First-principles data

With optPBE-vdW, we obtain for Zn3Cu2Nb [P4/mmm] a density of states within about 0.4 eV of the Fermi level of 0.368 states/eV per atom.

With HSE, we obtain for As on the O site in NiBa3N2O [P4/mmm] (1/4 substitution) a computed widest gap near the Fermi level of 1.277 eV, a computed gap between filled and empty levels of 0.000 eV, a net spin moment of the cell of 7 μB and a largest spin moment on one atom of 1.212 μB.

Calculations on a (100)-oriented surface of Ag2SiSe3 [Cmc21] (slab thickness = 6.0 Å) with r²SCAN yield a computed band gap of 1.87 eV.

Calculations on Lu4SrBa2O9 [R3] with r²SCAN yield a volume of 15.9 Å³/atom.

With r²SCAN, we obtain for Y5GeTe4 [I4/m] a volume of 28.7 Å³/atom.

Calculations on a (110)-oriented surface of Ru3Sr2O8 [C2/m] (slab thickness = 16.2 Å) with r²SCAN yield an electron affinity of 3.54 eV.

Calculations on a nanosheet of GaIn3Se3S [Pm] (1 layer thick) with TM (remark: doubtful) yield an ionization potential of 5.94 eV.

With rMS-RPBEl, we obtain for the (010) surface of CoNiTe4 [C2/m] (7.7 Å film) (remark: doubtful: it includes the strain energy of another functional's geometry) a surface energy of 0.68 J/m2.